Computed values

With MACE-MPA-0 (machine-learned potential), we obtain for Cu2ZnSiS4 (Ama2) a shear modulus (Hill average) of 32.42 GPa, a Young's modulus (Hill average) of 85.22 GPa, a Poisson's ratio (Hill average) of 0.314, a longitudinal speed of sound in a polycrystal of 5.519 km/s, a transverse speed of sound in a polycrystal of 2.873 km/s and an elastic Debye temperature of 362.3 K.
With r²SCAN, we obtain for tetragonal Ca₂OSe (P4/nmm) a lattice constant a of 4.370 Å, a lattice constant c of 8.703 Å, a density of 3.499 g/cm³ and a mean distance to the nearest neighbour of 2.438 Å.
With HSE, we obtain for triclinic W-Co-Rh compound W₂CoRh (P1) (P1 site ordering, fraction of unlike pairs = 67%) a calculated band gap of 0.00 eV.
Calculations on tetragonal ordered MnCo₂Si₀.₅Ge₀.₅ (P4/mmm) with r²SCAN yield a volume of 11.2 Å³ per atom.